[r2SCAN ΔSCF on r2SCAN+rVV10 geometries] OH-terminated amorphous HfO2 (6.7 OH nm⁻²), surface Hf atom (bonded to 6 O, and to Cl of the adsorbate; 3.1 Å below the adsorbate-free surface's top heavy atom) beside intact adsorbed GeCl4, adsorption density 0.84 nm⁻² (remark: its lab check passed, but had no case like this; one small patch, and a learned potential made the glass; at best metastable, as a reacted form is lower; less sure for a transition metal in a compound): Hf 4f7/2 BE shift from the substrate signal = 0.56 eV, Hf 4f7/2 CLS in the initial-state approximation, relative to the substrate peak = 0.52 eV, final-state term of ΔE_B(Hf 4f7/2) relative to the substrate peak = 0.04 eV